Calculated properties

Compound, Symmetry, Case, Theory, Remark, Result
quartz (silica), P3_221, "H at an interstitial site neighboring a vacant O site, charge 0, spin 1/2, about C1 symmetry, nucleus: O with 2 Si at 1.61 Å, 3.85 Å from the atom with the most spin", PBEsol on HSE06 geometries, this charge is never the stable one, "isotropic part of the ¹⁷O hyperfine tensor -2.97 MHz; oxygen-17 anisotropic hyperfine constant b, defined by A∥ = a + 2b -0.77 MHz; ¹⁷O NQCC -5.07 MHz; net spin within the atom's Voronoi cell 0.008 electrons"
β-gallium oxide, -, "vacant Ga site, charge 0, spin 1/2, on the Ga site with 4 O at a mean 1.84 Å, about C1 symmetry, nucleus: O with 1 O at 1.31 Å and 1 Ga at 1.99 Å, 1.31 Å from the atom with the most spin", PBEsol on HSE06 geometries, this charge is never the stable one, "isotropic part of the ¹⁷O hyperfine tensor -18.5 MHz; oxygen-17 anisotropic hyperfine constant b, defined by A∥ = a + 2b -64.4 MHz; ¹⁷O NQCC -12.8 MHz; net spin within the atom's Voronoi cell 0.377 electrons"
hafnium oxide, Pca2_1, "Si-for-Hf substitution, charge -1, spin 1/2, about C1 symmetry, nucleus: O with 3 Hf at 2.07 to 2.19 Å, 2.55 Å from the atom with the most spin", DD-PBE0 on HSE06 geometries, the electron may be partly the host's own, "isotropic part of the ¹⁷O hyperfine tensor -25.4 MHz; oxygen-17 anisotropic hyperfine constant b, defined by A∥ = a + 2b -3.66 MHz; ¹⁷O NQCC 1.45 MHz; net spin within the atom's Voronoi cell 0.035 electrons"
alpha-alumina, R-3c, "native O interstitial neighboring a native O interstitial, charge +2, spin 1, about C1 symmetry, nucleus: O with 1 O at 1.38 Å and 2 Al at 1.84 to 1.85 Å, part of the defect, 2.07 Å from the atom with the most spin", PBEsol on HSE06 geometries, -, "isotropic part of the ¹⁷O hyperfine tensor -29.4 MHz; oxygen-17 anisotropic hyperfine constant b, defined by A∥ = a + 2b -21.2 MHz; ¹⁷O NQCC -15.2 MHz; net spin within the atom's Voronoi cell 0.246 electrons"
sinoite (disilicon dinitride oxide), -, "H at an interstitial site neighboring an Al-for-Si substitution, charge -1, spin 1/2, about C1 symmetry, nucleus: O with 2 Si at 1.62 Å, 2.39 Å from the atom with the most spin", DD-PBE0 on HSE06 geometries, this charge is never the stable one, "isotropic part of the ¹⁷O hyperfine tensor -21.0 MHz; oxygen-17 anisotropic hyperfine constant b, defined by A∥ = a + 2b -4.72 MHz; ¹⁷O NQCC -5.48 MHz; net spin within the atom's Voronoi cell 0.026 electrons"
hafnium silicate, I4_1/amd, "vacant O site neighboring a vacant O site, charge -1, spin 1/2, about C1 symmetry, nucleus: O with 1 Si at 1.60 Å and 2 Hf at 2.05 to 2.58 Å, 2.58 Å from the atom with the most spin", PBEsol on HSE06 geometries, this charge is never the stable one, "isotropic part of the ¹⁷O hyperfine tensor -11.0 MHz; oxygen-17 anisotropic hyperfine constant b, defined by A∥ = a + 2b -1.19 MHz; ¹⁷O NQCC -2.78 MHz; net spin within the atom's Voronoi cell 0.012 electrons"
A-lanthanum oxide, -, "C-for-La substitution, charge +3, spin 1, about C1 symmetry, nucleus: O with 5 La at 2.70 to 2.79 Å and 2 O at 2.94 to 2.99 Å, with the most spin", PBEsol on HSE06 geometries, "a lower, rearranged state exists; not fully relaxed", "isotropic part of the ¹⁷O hyperfine tensor -9.38 MHz; oxygen-17 anisotropic hyperfine constant b, defined by A∥ = a + 2b -41.5 MHz; ¹⁷O NQCC -9.84 MHz; net spin within the atom's Voronoi cell 0.603 electrons"
InGaZnO4, P2/m, "Os on Ga's site, Ga and Zn ordered in rows, charge +3, spin 1, about Cs symmetry, nucleus: O with 1 Ga at 1.93 Å, 1 Os at 2.06 Å and 2 Zn at 2.10 Å, 2.06 Å from the atom with the most spin", HSE06, -, "isotropic part of the ¹⁷O hyperfine tensor 3.06 MHz; oxygen-17 anisotropic hyperfine constant b, defined by A∥ = a + 2b 1.79 MHz; net spin within the atom's Voronoi cell 0.034 electrons; N_s↑ − N_s↓ in the atom's PAW sphere -0.001 electrons; p-projected spin magnetization within the atom's PAW sphere 0.008 electrons"
c-indium oxide, -, "Cu-for-In substitution, charge 0, spin 1, on the In site with 6 O at a mean 2.18 Å, about S6 symmetry, nucleus: O with 4 In at 2.14 to 2.21 Å, 4.52 Å from the atom with the most spin, mean of 6 alike", HSE06, -, "isotropic part of the ¹⁷O hyperfine tensor -0.55 MHz; oxygen-17 anisotropic hyperfine constant b, defined by A∥ = a + 2b -0.74 MHz; ¹⁷O NQCC 1.28 MHz; quadrupolar asymmetry parameter η_Q 0.39; net spin within the atom's Voronoi cell 0.007 electrons; p-projected spin magnetization within the atom's PAW sphere 0.007 electrons"
monoclinic zirconia, -, "N-for-O substitution, charge 0, spin 1/2, on the O site with 3 Zr at a mean 2.09 Å, about C1 symmetry, nucleus: O with 3 Zr at 2.05 to 2.15 Å, 2.83 Å from the atom with the most spin", r²SCAN on HSE06 geometries, this charge is never the stable one; in a test radical the isotropic part was over 25% off the all-electron value, "isotropic part of the ¹⁷O hyperfine tensor -7.31 MHz; oxygen-17 anisotropic hyperfine constant b, defined by A∥ = a + 2b -4.97 MHz"
wurtzite zinc oxide, P6_3mc, "vacant Zn site neighboring a Cu-for-Zn substitution, charge -2, spin 1/2, about Cs symmetry, nucleus: O with 4 Zn at 1.96 to 1.99 Å, 4.87 Å from the atom with the most spin, mean of 2 alike", r²SCAN on HSE06 geometries, in a test radical the isotropic part was over 25% off the all-electron value, "isotropic part of the ¹⁷O hyperfine tensor -1.50 MHz; oxygen-17 anisotropic hyperfine constant b, defined by A∥ = a + 2b -0.63 MHz"
rutile tin dioxide, P4_2/mnm, "N-for-O substitution, charge 0, spin 1/2, about C2v symmetry, nucleus: O with 3 Sn at 2.04 to 2.08 Å, 2.66 Å from the atom with the most spin", r²SCAN on HSE06 geometries, in a test radical the isotropic part was over 25% off the all-electron value, "isotropic part of the ¹⁷O hyperfine tensor 5.82 MHz; oxygen-17 anisotropic hyperfine constant b, defined by A∥ = a + 2b -1.46 MHz"
magnesium oxide, Fm-3m, "vacant O site neighboring a vacant O site, charge +1, spin 1/2, about D2h symmetry, nucleus: O with 6 Mg at 2.09 to 2.13 Å, 2.09 Å from the atom with the most spin, mean of 2 alike", DD-PBE0 on HSE06 geometries, -, "isotropic part of the ¹⁷O hyperfine tensor -12.2 MHz; oxygen-17 anisotropic hyperfine constant b, defined by A∥ = a + 2b -2.40 MHz; ¹⁷O NQCC -0.41 MHz; net spin within the atom's Voronoi cell 0.016 electrons"
HZO, Pc, "Ti-for-Hf substitution, polar orthorhombic phase, Hf and Zr in alternate (001) planes, charge +2, spin 1, about C1 symmetry, nucleus: O with 2 Zr at 2.19 to 2.31 Å, 1 Ti at 2.21 Å and 1 O at 2.49 Å, with the most spin", r²SCAN on HSE06 geometries, "a lower, rearranged state exists; in a test radical the isotropic part was over 25% off the all-electron value", "isotropic part of the ¹⁷O hyperfine tensor -46.2 MHz; oxygen-17 anisotropic hyperfine constant b, defined by A∥ = a + 2b -57.7 MHz"
wurtzite gallium nitride, P6_3mc, "F at an interstitial site neighboring an O-for-N substitution, charge +1, spin 1/2, about C1 symmetry, nucleus: O with 4 Ga at 1.94 to 2.14 Å, part of the defect, 3.91 Å from the atom with the most spin", r²SCAN on HSE06 geometries, this charge is never the stable one; in a test radical the isotropic part was over 25% off the all-electron value, "isotropic part of the ¹⁷O hyperfine tensor 0.32 MHz; oxygen-17 anisotropic hyperfine constant b, defined by A∥ = a + 2b -0.40 MHz"